{"formula": "Ba2NF", "sg": "#166", "case": "+1.6% biaxial strain in the (0001) plane", "xc": "HSE06", "calculated smallest direct gap [eV]": 1.838}
{"formula": "Ba2HfPtO6", "sg": "#225", "xc": "LDA", "remark": "doubtful", "hole mass (harmonic mean over directions) [m_e]": 1.813}
{"formula": "K2CdSnBi2", "sg": "#156", "xc": "HSE06", "calculated band gap [eV]": 0.00}
{"formula": "K2SnCl6", "sg": "P-3m1", "xc": "PET-MAD-S 1.6 (machine-learned potential)", "formation energy [eV/atom]": -1.70, "expt.": "K2SnCl6 (Fm-3m): formation enthalpy -1.748 eV/atom (single crystal, 298 K)"}
{"formula": "In3GaSbAs3", "sg": "R3m", "xc": "optB86b-vdW", "remark": "doubtful: it includes the strain energy of another functional's geometry", "formation energy [eV/atom]": -0.17}
{"formula": "NbS2", "sg": "R-3m", "case": "at 0.5 GPa", "xc": "LDA", "density of states within about 0.2 eV of the Fermi level [states/eV per atom]": 0.625, "mean Fermi velocity [10⁵ m/s]": 4.272}
{"formula": "white tin (tin)", "case": "+1.5% uniaxial strain along [100], other dimensions held", "xc": "r2SCAN", "lowest optical phonon at the zone centre (negative if imaginary) [cm⁻¹]": 46.73}
{"formula": "Sc4C2SbP", "sg": "#187", "xc": "HSE06", "formation energy [eV/atom]": -0.96}